Simulation summary

1. ordered Ba0.5Ca0.5I0.25Br1.75 (No. 8), in the Sr2Ca2IBr7 lattice: rVV10 lowest zone-center optical phonon frequency (negative if imaginary) 16.16 cm⁻¹